- Cs3SmP2S8 (space group P2_1/c, No. 14), (101) facet, terminated by Cs (out of CsS), with half a layer of S, S, S (out of CsS), S (out of CsS), 2 P (out of CsP2S), CsS (out of CsP2S), Cs (out of CsS), Sm, 2 S, Cs (out of CsS), 2 S, half a layer of S, S, S (out of CsS) and 2 S beneath: r²SCAN+rVV10 outer atoms move out from slab middle (Cs) -0.22 Å
- YZnAsO (space group P4/nmm, No. 129), (101) facet, As-terminated, with ZnO beneath: DFT-r2SCAN outer atoms move out from slab middle (As) 0.14 Å
- Hf5Si4 (space group P4_12_12, No. 92), (110) facet, terminated by half a layer of Hf, with 2 Si beneath: DFT-r2SCAN outer atoms move out from slab middle (Hf) -0.17 Å
- In2SiF6 (space group Fmmm, No. 69), (001) facet, In-terminated, with 2 F beneath: r²SCAN+rVV10 outer atoms move out from slab middle (In) -0.02 Å
- Zr6NiAl2 (space group P-62m), (10-10) surface, ending in Zr over Al: DFT-r2SCAN outer atoms move out from slab middle (Zr) -0.10 Å
- elemental rhodium (space group Fm-3m, No. 225), (111) facet, Rh-terminated, with Rh beneath: DFT-r2SCAN outer atoms move out from slab middle (Rh) -0.06 Å
- BaRu2Ge2 (space group Fddd, No. 70), (111) facet, Ba-terminated, with Ge beneath: DFT-r2SCAN outer atoms move out from slab middle (Ba) -0.06 Å
- Zn4BeS5 (space group I-4m2), (100) surface, ending in Zn4BeS5 over Zn4BeS5: DFT-r2SCAN outer atoms move out from slab middle (Be) -0.52 Å
- YCI (space group C2/m), (001) surface, ending in I over Y: r²SCAN+rVV10 outer atoms move out from slab middle (I) 0.00 Å
- SbAsS3 (space group Pnma, No. 62), (102) facet, terminated by half a layer of S, with Sb beneath: r²SCAN+rVV10 outer atoms move out from slab middle (S) 0.00 Å
- wolframite-type nickel(II) molybdate, (001) facet, O-terminated, with O beneath: r²SCAN+U outer atoms move out from slab middle (O) -0.24 Å
- Ba3Sn5 (space group Cmcm, No. 63), (110) facet, Sn-terminated, with Ba beneath: DFT-r2SCAN outer atoms move out from slab middle (Sn) -0.05 Å
- Pb(AsF6)F (space group P-1, No. 2), (101) facet, F-terminated, with half a layer of F, half a layer of F, AsF, F and F beneath: r²SCAN+rVV10 outer atoms move out from slab middle (F) 0.09 Å
- GaVO2 (space group R-3m, No. 166), (01-15) facet, terminated by half a layer of Ga, with O beneath: DFT-r2SCAN outer atoms move out from slab middle (Ga) 0.10 Å
- CaZn2P2 (space group P-3m1, No. 164), (10-12) facet, terminated by half a layer of Ca, with Zn beneath: DFT-r2SCAN outer atoms move out from slab middle (Ca) -0.13 Å
- Co3ZnGa2 (space group P4/mmm, No. 123), (001) facet, terminated by half a layer of Zn, with Co beneath: DFT-r2SCAN outer atoms move out from slab middle (Zn) -0.09 Å
- cubic scandium(III) fluoride, (100) facet, terminated by half a layer of F, with ScF2 beneath: DFT-r2SCAN outer atoms move out from slab middle (F) 0.02 Å
- Zr5Sn3Si (space group P6_3/mcm, No. 193), (10-10) facet, Sn-terminated, with Zr beneath: DFT-r2SCAN outer atoms move out from slab middle (Sn) 0.03 Å
- Mg2PdO4 (space group Cmmm, No. 65), (201) facet, O-terminated, with Mg2PdO2 beneath: DFT-r2SCAN outer atoms move out from slab middle (O) 0.18 Å
- 1:2 ordered perovskite barium magnesium niobium oxide, (0001) facet, terminated by half a layer of Mg, with BaO3 beneath: DFT-r2SCAN outer atoms move out from slab middle (Mg) -0.53 Å
- Sr3In2P4 (space group Pnnm, No. 58), (110) facet, P-terminated, with In, Sr and P beneath: r²SCAN+rVV10 outer atoms move out from slab middle (P) -0.14 Å
- TiGe2 (space group Cmcm), (001) surface, ending in half a plane of TiGe2 over TiGe2: DFT-r2SCAN outer atoms move out from slab middle (Ti) -0.26 Å, outer atoms move out from slab middle (Ge) 0.03 Å
- Hf9Mo4Si (space group P6_3/mmc, No. 194), (10-11) facet, terminated by half a layer of Mo, with Hf beneath: DFT-r2SCAN outer atoms move out from slab middle (Mo) -0.14 Å
- Ni3Sn (space group Pmmn), (100) surface, ending in Ni3Sn over Ni3Sn: DFT-r2SCAN outer atoms move out from slab middle (Ni) -0.07 Å, outer atoms move out from slab middle (Sn) 0.16 Å